Compound & Case & Functional & Remark & ε(0/-2) − E$_{VBM}$, a-InGaZn$_{4}$O$_{7}$ [eV] \\
\hline
O_i near the a-Al$_{2}$O$_{3}$/a-InGaZn$_{4}$O$_{7}$ interface & interface 1, 6.7 Å deep in a-InGaZn$_{4}$O$_{7}$, charge +2 bonded to 2 O, charge -2 bonded to 1 Ga + 1 In + 2 Zn & r2SCAN & one site in one model; the glass itself may hold the carrier; the same calculation in HSE06 missed its lab check & 0.55 \\